Task: estimate the r2SCAN+rVV10 shifted to the HSE06 gap result for CuC32N8Cl16 [C2/m].
Answer: refractive index at 589 nm (at 28° from c) 1.66, refractive index at 589 nm (at 22° from a) 1.74 and refractive index at 589 nm (along b) 1.88

Task: estimate the r2SCAN+rVV10 result for CdH2Cl2 [C2/m].
Answer: mean Bader charge (Cd) 1.21 e, mean Bader charge (H) 0.00 e and mean Bader charge (Cl) -0.61 e